DFT results

AgLi<sub>3</sub>Se<sub>2</sub> in No. 72; r²SCAN; conduction-band effective mass along a 0.38 m_e; electron m* (∥ c) 0.41 m_e; conduction-band effective mass along b 0.52 m_e
C<sub>30</sub>H<sub>30</sub>N<sub>2</sub>O<sub>16</sub>Y<sub>2</sub> in No. 2; r2SCAN+rVV10; electron effective mass along a direction 14° from [11−1] 34 m_e
MgGeN<sub>2</sub> in No. 122; r²SCAN; in-plane (ab) electron effective mass 0.27 m_e; electron m* (∥ c) 0.24 m_e
C<sub>17</sub>H<sub>12</sub>N<sub>2</sub>O in No. 2; r2SCAN+rVV10; m<sub>e</sub>* at 6° from a 2.8 m_e; effective electron mass at 11° to the c direction 5.8 m_e; conduction-band effective mass 3° off the ac-plane normal 44 m_e
C2H4N4O2S2 in P21/c; r2SCAN+rVV10; m<sub>e</sub>* at 7° from a 4.5 m_e; electron mass 7° off the ab-plane normal 10 m_e; conduction-band effective mass along b 26 m_e
Na<sub>2</sub>LaCO<sub>7</sub>P in No. 11; r²SCAN; conduction-band effective mass along b 2.2 m_e; m<sub>e</sub>* (⊥ bc) 3.9 m_e; electron m* (∥ c) 8.8 m_e
MgLa<sub>2</sub>BaO<sub>5</sub> in No. 71; r²SCAN; electron m* (∥ c) 0.58 m_e; conduction-band effective mass along b 0.97 m_e; conduction-band effective mass along a 2.0 m_e
PtPdBr<sub>6</sub> in No. 162; r2SCAN+rVV10; in-plane (ab) electron effective mass 9.7 m_e; electron m* (∥ c) 2.7 m_e
Gd<sub>2</sub>CN<sub>3</sub>I in No. 65; r²SCAN; conduction-band effective mass along b 0.63 m_e; electron m* (∥ c) 0.78 m_e; conduction-band effective mass along a 1.5 m_e
BiGdTe<sub>3</sub> in No. 160; r2SCAN+rVV10; in-plane (ab) electron effective mass 0.83 m_e; electron m* (∥ c) 1.1 m_e
Mn2SiO4 in Pnma; r2SCAN+U; conduction-band effective mass along b 0.43 m_e; electron m* (∥ c) 0.44 m_e; conduction-band effective mass along a 0.46 m_e
FePrNaH<sub>6</sub> in No. 156; r²SCAN; in-plane (ab) electron effective mass 0.89 m_e; electron m* (∥ c) 1.5 m_e
C<sub>4</sub>H<sub>4</sub>CuO<sub>6</sub> in No. 18; r2SCAN+rVV10; electron m* (∥ c) 12 m_e; conduction-band effective mass along a 46 m_e
MgK<sub>2</sub>SiSe<sub>4</sub> in No. 121; r2SCAN+rVV10; in-plane (ab) electron effective mass 0.51 m_e; electron m* (∥ c) 0.64 m_e
RbLiSi2O5 in P21; r²SCAN; effective electron mass at 2° to the c direction 0.47 m_e; conduction-band effective mass along b 0.49 m_e; electron mass in a direction 2° away from the perpendicular to the b–c plane 0.51 m_e
HfRb<sub>3</sub>F<sub>7</sub> in No. 8; r²SCAN; electron mass in a direction 7° away from the perpendicular to the b–c plane 0.67 m_e; conduction-band effective mass normal to that direction 0.59 m_e
SrIrSbO6 in P-31c; r²SCAN; in-plane (ab) electron effective mass 14 m_e
ZrHfSe<sub>6</sub> in No. 6; r2SCAN+rVV10; m<sub>e</sub>* at 3° from a 0.14 m_e; electron mass 3° off the ab-plane normal 3.4 m_e; conduction-band effective mass along b 7.7 m_e
UPm<sub>2</sub>Tl<sub>2</sub>S<sub>6</sub> in No. 12; r2SCAN+rVV10; m<sub>e</sub>* at 11° from a 4.4 m_e; conduction-band effective mass along b 5.3 m_e; electron mass 11° off the ab-plane normal 10 m_e
BiLaSrBaO<sub>6</sub> in No. 7; r²SCAN; conduction-band effective mass along b 0.78 m_e; m<sub>e</sub>* at 6° from a 1.1 m_e; electron mass 6° off the ab-plane normal 1.3 m_e
Pb<sub>5</sub>RaS<sub>6</sub> in No. 12; r2SCAN+rVV10; effective electron mass at 15° to the c direction 0.20 m_e; conduction-band effective mass along b 0.28 m_e; electron mass in a direction 15° away from the perpendicular to the b–c plane 0.35 m_e
C<sub>11</sub>H<sub>16</sub>BNO<sub>4</sub> in No. 4; r2SCAN+rVV10; conduction-band effective mass along a 1.3 m_e; conduction-band effective mass along b 3.3 m_e
C<sub>18</sub>H<sub>28</sub>CoN<sub>6</sub>O<sub>12</sub> in No. 2; r2SCAN+rVV10; electron effective mass along a direction 3° from [110] 8.2 m_e; electron effective mass along a direction 14° from [1−10] 12 m_e
VAsO<sub>2</sub>Br in No. 11; r2SCAN+U; electron mass 4° off the ab-plane normal 1.2 m_e; conduction-band effective mass along b 1.5 m_e; m<sub>e</sub>* at 4° from a 2.2 m_e
HfIn<sub>2</sub>I<sub>4</sub>Br<sub>2</sub> in No. 12; r2SCAN+rVV10; conduction-band effective mass along b 0.61 m_e; electron effective mass along a direction 6° from [10−1] 1.1 m_e; electron mass 25° off the ab-plane normal 7.6 m_e
C18H36La2O18S6 in P-1; r2SCAN+rVV10; m<sub>e</sub>* at 14° from a 23 m_e; conduction-band effective mass 21° off the ac-plane normal 27 m_e; effective electron mass at 16° to the c direction 32 m_e
C9H19O4PSi in P21; r2SCAN+rVV10; electron m* (∥ c) 3.1 m_e; conduction-band effective mass along b 7.6 m_e; m<sub>e</sub>* (⊥ bc) 23 m_e
TlSb<sub>5</sub>S<sub>8</sub> in No. 7; r2SCAN+rVV10; effective electron mass at 12° to the c direction 0.81 m_e; electron mass in a direction 12° away from the perpendicular to the b–c plane 1.8 m_e; conduction-band effective mass along b 7.5 m_e
NpU<sub>3</sub>Rb<sub>4</sub>O<sub>12</sub> in No. 139; r2SCAN+U; in-plane (ab) electron effective mass 43 m_e
AlInS<sub>2</sub> in No. 12; r2SCAN+rVV10; m<sub>e</sub>* at 12° from a 0.14 m_e; conduction-band effective mass along b 0.39 m_e; electron mass 12° off the ab-plane normal 1.9 m_e
CaZn2Br6·6H2O in C2/m; r2SCAN+rVV10; conduction-band effective mass along b 0.39 m_e; effective mass of electrons in the [101] direction 0.39 m_e; electron effective mass along a direction 2° from [10−1] 0.44 m_e
BeCN<sub>2</sub> in No. 122; r²SCAN; in-plane (ab) electron effective mass 1.2 m_e; electron m* (∥ c) 0.63 m_e